First-principles data

formula, system, functional, bond distance R(Fe–N) to the ligand [Å], shortest iron–water bond length [Å], maximum Fe–O(water) bond length [Å]
[Fe(C₂H₃N)(H₂O)₅]3+ cation in aqueous media, "octahedral, sextet, ligand bound by 1 N; ligand, in any protonation state: acetonitrile", B3LYP-D4/C-PCM with no outer waters, 2.053, 2.034, 2.042
aqueous [Fe(NCS)(H2O)5]²⁺, "octahedral, sextet, ligand bound by 1 N; ligand, in any protonation state: thiocyanate", B3LYP-D4/C-PCM with no outer waters, 1.898, 2.076, 2.126